Simulation summary

amorphous InGaZnO4 of low density (5.53 g/cm³), O atom (bonded to 1 In, 1 Ga and 2 Zn; 3.14 Å from the defect) at an O vacancy holding one H (charge -1; as H on metal; the missing O was bonded to 2 In and 1 Zn; nearest metals Zn at 1.7 Å, In at 1.7 Å, In at 2.3 Å, Zn at 3.2 Å and In at 3.3 Å) by r2SCAN (remark: not checked against measurements; a learned potential made the glass; metals trap two of the electrons, and in HSE06 such forms are almost never as stable as charge +1; without the cell's charged background, about 0.2 eV higher per unit of positive charge; with the core hole its sign may differ) → O 1s binding energy shift in the initial-state approximation, relative to the O mean in the pristine film 0.08 eV, O 1s BE shift (initial state only, same atom, defective minus pristine) -0.12 eV